Simulation summary

reaction Ru(EtCp)2(g) + 37/3 O3(g) → Ru(s) + 14 CO2(g) + 9 H2O(g) by RPBE//rev-vdW-DF2 (remark: this method missed its lab check, putting depositions too far uphill) => electronic reaction energy ΔE_r -93.33 eV, Gibbs free energy change at 200 °C for gaseous reactants and products each at 1 bar -99.32 eV, Gibbs free energy change at 300 °C for gaseous reactants and products each at 1 bar -100.68 eV, Gibbs free energy change at 400 °C for gaseous reactants and products each at 1 bar -102.01 eV
the reaction Co(CO)4(g) + 2 SiH3N(CH3)2(g) → CoSi2(s) + 2 CH3NCH2(g) + 4 CO(g) + 4 H2(g) by rev-vdW-DF2 (remark: this method missed its lab check, putting depositions too far uphill) => electronic reaction energy ΔE_r 3.54 eV, Gibbs free energy change at 200 °C for gaseous reactants and products each at 1 bar -1.25 eV, Gibbs free energy change at 300 °C for gaseous reactants and products each at 1 bar -2.11 eV, Gibbs free energy change at 400 °C for gaseous reactants and products each at 1 bar -2.97 eV
the reaction Ir(C2H4)2Cp(g) + 1/2 H2(g) → Ir(s) + CpH(g) + 2 C2H4(g) by r2SCAN+rVV10//rev-vdW-DF2 (remark: this method missed its lab check, putting depositions too far uphill) => electronic reaction energy ΔE_r 0.06 eV, Gibbs free energy change at 200 °C for gaseous reactants and products each at 1 bar -1.20 eV, Gibbs free energy change at 300 °C for gaseous reactants and products each at 1 bar -1.46 eV, Gibbs free energy change at 400 °C for gaseous reactants and products each at 1 bar -1.71 eV
overall reaction MoO2Br2(g) + 3 HCOOH(g) → Mo(s) + 3 CO2(g) + 2 HBr(g) + 2 H2O(g) by r2SCAN+rVV10//rev-vdW-DF2 (remark: this method missed its lab check, putting depositions too far uphill) => electronic reaction energy ΔE_r 0.68 eV, Gibbs free energy change at 200 °C for gaseous reactants and products each at 1 bar -1.28 eV, Gibbs free energy change at 300 °C for gaseous reactants and products each at 1 bar -1.64 eV, Gibbs free energy change at 400 °C for gaseous reactants and products each at 1 bar -2.00 eV
reaction Sc(MeCp)3(g) + 9/4 [AlH(CH3)2]2(g) → Al3Sc(s) + 3/2 Al(CH3)3(g) + 3 cyclo[C(CH2)CHCHCHCH](g) + 3/2 H2(g) + 9/2 CH4(g) by r2SCAN+rVV10//rev-vdW-DF2 (remark: this method missed its lab check, putting depositions too far uphill) => electronic reaction energy ΔE_r 4.49 eV, Gibbs free energy change at 200 °C for gaseous reactants and products each at 1 bar -0.20 eV, Gibbs free energy change at 300 °C for gaseous reactants and products each at 1 bar -1.12 eV, Gibbs free energy change at 400 °C for gaseous reactants and products each at 1 bar -2.02 eV
reaction Rh(acac)(cod)(g) + 11 HCOOH(g) → Rh(s) + 24 CO(g) + 41/2 H2(g), acac: acetylacetonate, cod: 1,5-cyclooctadiene by optB88-vdW//rev-vdW-DF2 (remark: this method missed its lab check, putting depositions too far uphill) => electronic reaction energy ΔE_r 28.86 eV, Gibbs free energy change at 200 °C for gaseous reactants and products each at 1 bar 1.72 eV, Gibbs free energy change at 300 °C for gaseous reactants and products each at 1 bar -2.82 eV, Gibbs free energy change at 400 °C for gaseous reactants and products each at 1 bar -7.38 eV
the reaction PtSi(s) + Pt(MeCp)(CH3)3(g) → Pt2Si(s) + 5 C(s) + 4 CH4(g) by optB88-vdW//rev-vdW-DF2 (remark: this method missed its lab check, putting depositions too far uphill) => electronic reaction energy ΔE_r -5.68 eV, Gibbs free energy change at 200 °C for gaseous reactants and products each at 1 bar -7.32 eV, Gibbs free energy change at 300 °C for gaseous reactants and products each at 1 bar -7.62 eV, Gibbs free energy change at 400 °C for gaseous reactants and products each at 1 bar -7.92 eV
reaction NbI5(g) + Si2Cl6(g) + 11/2 H2(g) → NbSi2(s) + 6 HCl(g) + 5 HI(g) by r2SCAN+rVV10//rev-vdW-DF2 (remark: this method missed its lab check, putting depositions too far uphill) => electronic reaction energy ΔE_r 6.40 eV, Gibbs free energy change at 200 °C for gaseous reactants and products each at 1 bar 3.70 eV, Gibbs free energy change at 300 °C for gaseous reactants and products each at 1 bar 3.17 eV, Gibbs free energy change at 400 °C for gaseous reactants and products each at 1 bar 2.66 eV
reaction Co(CH2CHCH2)(CO)3(g) + SiH3Cl(g) → CoSi(s) + 1/2 C2H4(g) + C2H2(g) + 3 CO(g) + 3/2 H2(g) + HCl(g) by r2SCAN+rVV10//rev-vdW-DF2 (remark: this method missed its lab check, putting depositions too far uphill) => electronic reaction energy ΔE_r 4.59 eV, Gibbs free energy change at 200 °C for gaseous reactants and products each at 1 bar 0.97 eV, Gibbs free energy change at 300 °C for gaseous reactants and products each at 1 bar 0.30 eV, Gibbs free energy change at 400 °C for gaseous reactants and products each at 1 bar -0.36 eV
reaction 3 CuAl2(s) + Al(CH3)3(g) → Al4C3(s) + 3 CuAl(s) + 9/2 H2(g) by rev-vdW-DF2 (remark: this method missed its lab check, putting depositions too far uphill) => electronic reaction energy ΔE_r -0.13 eV, Gibbs free energy change at 200 °C for gaseous reactants and products each at 1 bar -2.18 eV, Gibbs free energy change at 300 °C for gaseous reactants and products each at 1 bar -2.44 eV, Gibbs free energy change at 400 °C for gaseous reactants and products each at 1 bar -2.70 eV
reaction 3 RhCl(PF3)2(g) + 11/2 SiH3N(CH3)2(g) → Rh3Si4(s) + 6 PF3(g) + 11/2 CH3NCH2(g) + 3/2 SiCl2(g) + 11 H2(g) by RPBE//rev-vdW-DF2 (remark: this method missed its lab check, putting depositions too far uphill) => electronic reaction energy ΔE_r 1.85 eV, Gibbs free energy change at 200 °C for gaseous reactants and products each at 1 bar -9.31 eV, Gibbs free energy change at 300 °C for gaseous reactants and products each at 1 bar -11.28 eV, Gibbs free energy change at 400 °C for gaseous reactants and products each at 1 bar -13.25 eV
the reaction Ta(CH3O)5(g) + 2 SiCl4(g) → TaSi2(s) + 5 CO(g) + 7/2 H2(g) + 8 HCl(g) by optB88-vdW//rev-vdW-DF2 (remark: this method missed its lab check, putting depositions too far uphill) => electronic reaction energy ΔE_r 16.81 eV, Gibbs free energy change at 200 °C for gaseous reactants and products each at 1 bar 6.22 eV, Gibbs free energy change at 300 °C for gaseous reactants and products each at 1 bar 4.40 eV, Gibbs free energy change at 400 °C for gaseous reactants and products each at 1 bar 2.57 eV
the reaction Ru(C6H6)(chd)(g) + AlCl3(g) + 1/2 H2(g) → RuAl(s) + 2 C6H6(g) + 3 HCl(g), chd: 1,3-cyclohexadiene by RPBE//rev-vdW-DF2 (remark: this method missed its lab check, putting depositions too far uphill) => electronic reaction energy ΔE_r 0.29 eV, Gibbs free energy change at 200 °C for gaseous reactants and products each at 1 bar -1.54 eV, Gibbs free energy change at 300 °C for gaseous reactants and products each at 1 bar -1.88 eV, Gibbs free energy change at 400 °C for gaseous reactants and products each at 1 bar -2.22 eV
the reaction 3 Al(CH3CH(CH2)CH3)3(g) + RhF6(g) → RhAl(s) + 2 AlF3(g) + 9 CH3C(CH2)CH3(g) + 9/2 H2(g) by RPBE//rev-vdW-DF2 (remark: this method missed its lab check, putting depositions too far uphill) => electronic reaction energy ΔE_r -12.37 eV, Gibbs free energy change at 200 °C for gaseous reactants and products each at 1 bar -21.86 eV, Gibbs free energy change at 300 °C for gaseous reactants and products each at 1 bar -23.55 eV, Gibbs free energy change at 400 °C for gaseous reactants and products each at 1 bar -25.25 eV
reaction IrCp(CO)2(g) + 3/2 Al(CH3)2Cl(g) → IrAl(s) + 1/2 AlCl3(g) + CpH(g) + 3/2 C2H2(g) + 2 CO(g) + 5/2 H2(g) by RPBE//rev-vdW-DF2 (remark: this method missed its lab check, putting depositions too far uphill) => electronic reaction energy ΔE_r 4.38 eV, Gibbs free energy change at 200 °C for gaseous reactants and products each at 1 bar 0.92 eV, Gibbs free energy change at 300 °C for gaseous reactants and products each at 1 bar 0.33 eV, Gibbs free energy change at 400 °C for gaseous reactants and products each at 1 bar -0.27 eV
reaction Ru(CO)5(g) + 3 [AlH(CH3)2]2(g) → RuAl6(s) + 5 CO(g) + 6 CH3(g) + 6 CH4(g) by RPBE//rev-vdW-DF2 (remark: this method missed its lab check, putting depositions too far uphill) => electronic reaction energy ΔE_r 8.37 eV, Gibbs free energy change at 200 °C for gaseous reactants and products each at 1 bar 0.08 eV, Gibbs free energy change at 300 °C for gaseous reactants and products each at 1 bar -1.54 eV, Gibbs free energy change at 400 °C for gaseous reactants and products each at 1 bar -3.13 eV
reaction Co(iPr-dad)2(g) + Al(CH3CH(CH2)CH3)3(g) → CoAl(s) + 8 CH3CCH(g) + 4 HCN(g) + 23/2 H2(g), iPr-dad: 1,4-diisopropyl-1,4-diazabutadiene by rev-vdW-DF2 (remark: this method missed its lab check, putting depositions too far uphill) => electronic reaction energy ΔE_r 26.48 eV, Gibbs free energy change at 200 °C for gaseous reactants and products each at 1 bar 7.72 eV, Gibbs free energy change at 300 °C for gaseous reactants and products each at 1 bar 4.52 eV, Gibbs free energy change at 400 °C for gaseous reactants and products each at 1 bar 1.30 eV
reaction Mo(N(CH3)2)4(g) + 8 SiHCl3(g) → MoSi2(s) + 6 SiCl4(g) + 4 CH3NCH2(g) + 6 H2(g) by r2SCAN+rVV10//rev-vdW-DF2 (remark: this method missed its lab check, putting depositions too far uphill) => electronic reaction energy ΔE_r 2.24 eV, Gibbs free energy change at 200 °C for gaseous reactants and products each at 1 bar -2.47 eV, Gibbs free energy change at 300 °C for gaseous reactants and products each at 1 bar -3.27 eV, Gibbs free energy change at 400 °C for gaseous reactants and products each at 1 bar -4.09 eV
reaction 2 TiAl(s) + TiCl4(g) → TiAl2(s) + 2 TiCl2(s) by RPBE//rev-vdW-DF2 (remark: this method missed its lab check, putting depositions too far uphill) => electronic reaction energy ΔE_r 0.27 eV, Gibbs free energy change at 200 °C for gaseous reactants and products each at 1 bar 1.49 eV, Gibbs free energy change at 300 °C for gaseous reactants and products each at 1 bar 1.73 eV, Gibbs free energy change at 400 °C for gaseous reactants and products each at 1 bar 1.96 eV
reaction 6 Pt(CH2CHCH2)2(g) + 5 SiH3N(CH3)2(g) → Pt6Si5(s) + 12 CH3CHCH2(g) + 4 HN(CH3)2(g) + CH3NCH2(g) by optB88-vdW//rev-vdW-DF2 (remark: this method missed its lab check, putting depositions too far uphill) => electronic reaction energy ΔE_r -16.67 eV, Gibbs free energy change at 200 °C for gaseous reactants and products each at 1 bar -20.76 eV, Gibbs free energy change at 300 °C for gaseous reactants and products each at 1 bar -21.78 eV, Gibbs free energy change at 400 °C for gaseous reactants and products each at 1 bar -22.78 eV
the reaction 1/3 Rh(s) + CH3CH2I(g) → 1/3 RhI3(s) + 3/4 C(s) + 5/4 CH4(g) by r2SCAN+rVV10//rev-vdW-DF2 (remark: not checked against measurements) => electronic reaction energy ΔE_r -1.34 eV, Gibbs free energy change at 200 °C for gaseous reactants and products each at 1 bar -1.34 eV, Gibbs free energy change at 300 °C for gaseous reactants and products each at 1 bar -1.33 eV, Gibbs free energy change at 400 °C for gaseous reactants and products each at 1 bar -1.33 eV
the reaction Ni(CH2CHCH2)Cp(g) + SiH4(g) → NiSi(s) + CpH(g) + CH3CHCH2(g) + H2(g) by rev-vdW-DF2 (remark: this method missed its lab check, putting depositions too far uphill) => electronic reaction energy ΔE_r -2.19 eV, Gibbs free energy change at 200 °C for gaseous reactants and products each at 1 bar -2.74 eV, Gibbs free energy change at 300 °C for gaseous reactants and products each at 1 bar -2.87 eV, Gibbs free energy change at 400 °C for gaseous reactants and products each at 1 bar -3.01 eV
the reaction Ti(CH3CH(CH3)O)4(g) + 2 SiH2Cl2(g) → TiSi2(s) + 4 CH3C(CH3)O(g) + 2 H2(g) + 4 HCl(g) by RPBE//rev-vdW-DF2 (remark: this method missed its lab check, putting depositions too far uphill) => electronic reaction energy ΔE_r 7.24 eV, Gibbs free energy change at 200 °C for gaseous reactants and products each at 1 bar 1.62 eV, Gibbs free energy change at 300 °C for gaseous reactants and products each at 1 bar 0.62 eV, Gibbs free energy change at 400 °C for gaseous reactants and products each at 1 bar -0.39 eV
reaction 37/2 Mo(s) + Mo(C6H6)(CO)3(g) → 9 Mo2C(s) + 3/2 MoO2(s) + 3 H2(g) by RPBE//rev-vdW-DF2 (remark: this method missed its lab check, putting depositions too far uphill) => electronic reaction energy ΔE_r -5.99 eV, Gibbs free energy change at 200 °C for gaseous reactants and products each at 1 bar -7.31 eV, Gibbs free energy change at 300 °C for gaseous reactants and products each at 1 bar -7.40 eV, Gibbs free energy change at 400 °C for gaseous reactants and products each at 1 bar -7.50 eV
reaction Pt(acac)2(g) + SiH4(g) → PtSi(s) + 2 CH3C(O)CHCCH2(g) + H2(g) + 2 H2O(g), acac: acetylacetonate by r2SCAN+rVV10//rev-vdW-DF2 (remark: this method missed its lab check, putting depositions too far uphill) => electronic reaction energy ΔE_r 0.94 eV, Gibbs free energy change at 200 °C for gaseous reactants and products each at 1 bar -1.69 eV, Gibbs free energy change at 300 °C for gaseous reactants and products each at 1 bar -2.20 eV, Gibbs free energy change at 400 °C for gaseous reactants and products each at 1 bar -2.72 eV
reaction Ni(EtCp)2(g) + Al(CH3)3(g) → NiAl(s) + 2 cyclo[C(CHCH3)CHCHCHCH](g) + 3/8 CH3CCH(g) + H2(g) + 15/8 CH4(g) by optB88-vdW//rev-vdW-DF2 (remark: this method missed its lab check, putting depositions too far uphill) => electronic reaction energy ΔE_r 0.03 eV, Gibbs free energy change at 200 °C for gaseous reactants and products each at 1 bar -2.12 eV, Gibbs free energy change at 300 °C for gaseous reactants and products each at 1 bar -2.51 eV, Gibbs free energy change at 400 °C for gaseous reactants and products each at 1 bar -2.89 eV
reaction 3 Cu(P(CH3)3)Cp(g) + 4 Al(C2H5)3(g) → Cu3Al(s) + 3 AlCp(g) + 3 P(CH3)3(g) + 12 C2H4(g) + 6 H2(g) by rev-vdW-DF2 (remark: this method missed its lab check, putting depositions too far uphill) => electronic reaction energy ΔE_r 10.97 eV, Gibbs free energy change at 200 °C for gaseous reactants and products each at 1 bar -1.28 eV, Gibbs free energy change at 300 °C for gaseous reactants and products each at 1 bar -3.43 eV, Gibbs free energy change at 400 °C for gaseous reactants and products each at 1 bar -5.56 eV
reaction Ni(iPr-amd)2(g) → Ni(s) + 2 CH3CH(CH3)NC(CH3)NC(CH3)CH3(g) + H2(g), iPr-amd: N,N'-diisopropylacetamidinate by optB88-vdW//rev-vdW-DF2 (remark: this method missed its lab check, putting depositions too far uphill) => electronic reaction energy ΔE_r 0.88 eV, Gibbs free energy change at 200 °C for gaseous reactants and products each at 1 bar -1.14 eV, Gibbs free energy change at 300 °C for gaseous reactants and products each at 1 bar -1.49 eV, Gibbs free energy change at 400 °C for gaseous reactants and products each at 1 bar -1.84 eV
reaction 3 Mo(C6H6)2(g) + 2 SiH3Cl(g) → Mo3Si(s) + 6 C6H6(g) + SiCl2(g) + 3 H2(g) by optB88-vdW//rev-vdW-DF2 (remark: this method missed its lab check, putting depositions too far uphill) => electronic reaction energy ΔE_r -4.66 eV, Gibbs free energy change at 200 °C for gaseous reactants and products each at 1 bar -8.18 eV, Gibbs free energy change at 300 °C for gaseous reactants and products each at 1 bar -8.88 eV, Gibbs free energy change at 400 °C for gaseous reactants and products each at 1 bar -9.59 eV
reaction Ru(C6H6)(chd)(g) + SiH3CH3(g) → RuSi(s) + 13/6 C6H6(g) + 7/2 H2(g), chd: 1,3-cyclohexadiene by RPBE//rev-vdW-DF2 (remark: this method missed its lab check, putting depositions too far uphill) => electronic reaction energy ΔE_r -1.70 eV, Gibbs free energy change at 200 °C for gaseous reactants and products each at 1 bar -4.21 eV, Gibbs free energy change at 300 °C for gaseous reactants and products each at 1 bar -4.64 eV, Gibbs free energy change at 400 °C for gaseous reactants and products each at 1 bar -5.08 eV